Simulation summary

Al2As3Ga2P in No. 8 was studied in r²SCAN, where its atomic volume equals 22 Å^3/atom.